DFT results

Compound & Space group & Case & Method & Result \\
\hline
Sc2Ag2C & - & (11-20) film, about 10 Å thick (on the ordered crystal's own axes), with Lu for the outermost Sc & GGA-PBEsol & density of states within about 0.2 eV of the Fermi level 0.481 states/eV per atom \\
GeO8Zr3 & Fmm2, #42 & Br-for-O substitution (Br_{O}) (4-fold site), 1 of 16 replaced & HSE06 & substitution energy 6.8 eV \\